Simulation summary

Crystal	Space group	System	Functional	net magnetic moment μ [Bohr magnetons per atom]
trigonal Rh3Co7	#156	-	DFT (r2SCAN)	1.50
PbFeBO4	Pnma	-	PBE+U	0.00
FeMoPBi	Pm	-	revPBE	0.32
cubic CoGe	#221	constrained to the RuGe lattice	DFT (PBEsol)	0.44
monoclinic Rb6Mn2O7	#14	-	DFT (r2SCAN)	0.00
monoclinic LiVOF3	#4	-	PBE+U	0.17
wolframite-type FeWO4	-	shear strain of +2.25% between the [100] and [010] directions	DFT (PBE)	0.67
orthorhombic TiCoCu2	#47	-0.75% [100] uniaxial strain	WC	0.10